tetragonal CrMnCo<sub>2</sub> (I4/mmm) / r2SCAN / lightness (L*) 82 / CIE 1976 a* coordinate 0.00 / CIELAB b* -2 / CIE 1976 a,b chroma 2
hexagonal Zr<sub>3</sub>C<sub>2</sub>Sb (P6<sub>3</sub>/mmc) / r2SCAN / lightness (L*) 77 / CIE 1976 a* coordinate 6 / CIELAB b* 9 / CIE 1976 a,b chroma 11
cubic MgTiIrCu (F-43m) / r2SCAN / lightness (L*) 76 / CIE 1976 a* coordinate 0.00 / CIELAB b* 6 / CIE 1976 a,b chroma 6
cubic YScInAl (F-43m) / r2SCAN / lightness (L*) 81 / CIE 1976 a* coordinate 0.00 / CIELAB b* 2 / CIE 1976 a,b chroma 2
tetragonal ScHf<sub>2</sub>Zr<sub>4</sub>Ti (P4/mmm) / r2SCAN / lightness (L*) 79 / CIE 1976 a* coordinate 2 / CIELAB b* 4 / CIE 1976 a,b chroma 5
tetragonal Y<sub>2</sub>IrPd<sub>3</sub>Ga<sub>4</sub> (P-4m2) / r2SCAN / lightness (L*) 80 / CIE 1976 a* coordinate 3 / CIELAB b* 7 / CIE 1976 a,b chroma 7
CeYS2F2 (P4mm) / r2SCAN / lightness (L*) 51 / CIE 1976 a* coordinate 0.00 / CIELAB b* -4 / CIE 1976 a,b chroma 4
CaCo2BP (I4mm) / r2SCAN / lightness (L*) 77 / CIE 1976 a* coordinate -6 / CIELAB b* 15 / CIE 1976 a,b chroma 17
monoclinic CaZn<sub>2</sub>Ge<sub>2</sub> (C2/m) / r2SCAN / lightness (L*) 79 / CIE 1976 a* coordinate 1 / CIELAB b* -1 / CIE 1976 a,b chroma 1
orthorhombic La<sub>2</sub>RhN<sub>3</sub> (Immm) / r2SCAN / lightness (L*) 64 / CIE 1976 a* coordinate 0.00 / CIELAB b* -4 / CIE 1976 a,b chroma 4
tetragonal Ca<sub>2</sub>InSn (P4/mmm) / r2SCAN / lightness (L*) 84 / CIE 1976 a* coordinate 1 / CIELAB b* 17 / CIE 1976 a,b chroma 17
hexagonal Sc<sub>4</sub>CuC<sub>2</sub>Bi (P-6m2) / r2SCAN / lightness (L*) 75 / CIE 1976 a* coordinate -1 / CIELAB b* 0.00 / CIE 1976 a,b chroma 1
orthorhombic LaPtGaSi (Cmcm) / r2SCAN / lightness (L*) 74 / CIE 1976 a* coordinate 1 / CIELAB b* 6 / CIE 1976 a,b chroma 6
tetragonal NbMo<sub>3</sub> (P4/mmm) / r2SCAN / lightness (L*) 82 / CIE 1976 a* coordinate -1 / CIELAB b* 0.00 / CIE 1976 a,b chroma 1
CaAgZn (Ima2) / r2SCAN / lightness (L*) 87 / CIE 1976 a* coordinate -3 / CIELAB b* 6 / CIE 1976 a,b chroma 7
tetragonal Sc<sub>3</sub>Pd<sub>12</sub>Sb (P4/mmm) / r2SCAN / lightness (L*) 80 / CIE 1976 a* coordinate -2 / CIELAB b* -6 / CIE 1976 a,b chroma 6
tetragonal TiNi<sub>9</sub>Sn<sub>2</sub> (P4/mmm) / r2SCAN / lightness (L*) 83 / CIE 1976 a* coordinate 0.00 / CIELAB b* 6 / CIE 1976 a,b chroma 6
YNi4In8 (I4/mmm) / r2SCAN / lightness (L*) 79 / CIE 1976 a* coordinate -2 / CIELAB b* 4 / CIE 1976 a,b chroma 4
trigonal HfZrN (P3m1) / r2SCAN / lightness (L*) 74 / CIE 1976 a* coordinate 0.00 / CIELAB b* 4 / CIE 1976 a,b chroma 4
orthorhombic Y<sub>5</sub>MgIn<sub>6</sub> (Immm) / r2SCAN / lightness (L*) 79 / CIE 1976 a* coordinate -1 / CIELAB b* -1 / CIE 1976 a,b chroma 2
Au4GaBi2Sb (P2/m) / r2SCAN / lightness (L*) 91 / CIE 1976 a* coordinate 2 / CIELAB b* -1 / CIE 1976 a,b chroma 2
monoclinic MgAg<sub>6</sub>Ga<sub>2</sub> (C2/m) / r2SCAN / lightness (L*) 88 / CIE 1976 a* coordinate 0.00 / CIELAB b* 3 / CIE 1976 a,b chroma 3
orthorhombic Y<sub>2</sub>PdGa (Amm2) / r2SCAN / lightness (L*) 79 / CIE 1976 a* coordinate -4 / CIELAB b* 12 / CIE 1976 a,b chroma 13
hexagonal LuAuIn (P-62m) / r2SCAN / lightness (L*) 80 / CIE 1976 a* coordinate -2 / CIELAB b* 10 / CIE 1976 a,b chroma 10